r²SCAN run on C1 Si1 (F-43m, no. 216), in tension along [110], other stresses relaxed finished: d(Si–C) of the most stretched bond at tensile strain ε = 0% = 1.886 Å, d(Si–C) of the most stretched bond at tensile strain ε = 1% = 1.894 Å, d(Si–C) of the most stretched bond at tensile strain ε = 2.5% = 1.907 Å, d(Si–C) of the most stretched bond at tensile strain ε = 5% = 1.930 Å, d(Si–C) of the most stretched bond at tensile strain ε = 7.5% = 1.955 Å, d(Si–C) of the most stretched bond at tensile strain ε = 10% = 1.980 Å